r2SCAN predicts that SrIrAl3 (space group Imma) has a mean ε2 over 800–2500 nm (interband only, no Drude term) of 15.
r2SCAN predicts that tetragonal Ru3V2Zr (space group P4/mmm) has an elastic constant C11 of 396 GPa, an elastic constant C12 of 142 GPa, an elastic constant C13 of 153 GPa, an elastic constant C33 of 330 GPa, an elastic constant C44 of 64.0 GPa and an elastic constant C66 of 66.5 GPa.
HSE06 gives 2H-barium manganese trioxide (space group P63/mmc) a calculated bandgap of 3.88 eV.
r2SCAN gives rhombohedral BiO8Sr2Tl3 (space group R3m) an electron effective mass m* of 0.72 m₀.
HSE06 predicts that cubic AgF6InTl2 (space group Fm-3m) has a calculated smallest direct gap of 3.88 eV, a calculated band gap in the presence of spin-orbit coupling of 3.66 eV and a calculated lowest direct bandgap including spin-orbit interaction of 3.66 eV.
r²SCAN+rVV10 shifted to the HSE06 gap predicts that orthorhombic Cs2KNaS2 (space group Ibam) has a static refractive index n(0) of 1.90, an ε_∞ of 3.62, a n(589 nm) of 1.98, a zero-frequency electronic birefringence Δn(0) of 0.028, a birefringence at 589 nm of 0.030 and an Abbe number of 16.
r²SCAN+U gives NaSrCrF6 (space group P21/c) a bulk/shear modulus ratio of 2.11, a longitudinal wave velocity of 4.81 km s⁻¹, a S-wave velocity V_S of 2.59 km s⁻¹, an average sound speed v_avg of 2.89 km s⁻¹, a θ_D of 360 K and a minimum lattice thermal conductivity of 0.97 W/mK.
r²SCAN+rVV10 gives rhombohedral InSe5Zn4 (space group R3m) an average Bader charge of Zn of 0.82 e, an average Bader charge of In of 0.82 e and an average Bader charge of Se of -0.82 e.
r2SCAN gives Nb3GaN (space group Cmcm) a mean ε2 over 800–2500 nm (interband only, no Drude term) of 36.
r²SCAN+rVV10 predicts that orthorhombic BePRb (space group Pnma) has a bulk/shear modulus ratio of 1.80, a longitudinal wave velocity of 4.32 km s⁻¹, a S-wave velocity V_S of 2.44 km s⁻¹, an average sound speed v_avg of 2.72 km s⁻¹, a θ_D of 280 K and a minimum lattice thermal conductivity of 0.61 W/mK.
r2SCAN gives monoclinic Cr3S2Se2 (space group C2/m) a magnetisation μ_0M of 0.90 T and a spin polarization P at the Fermi energy of 100 %.
r2SCAN predicts that the Mössbauer hyperfine parameters of 193Ir in orthorhombic Ag5Ca6Ir (space group Cmmm) has an isomer shift at Ir nuclei with respect to a metallic Ir absorber of 1.66 mm/s.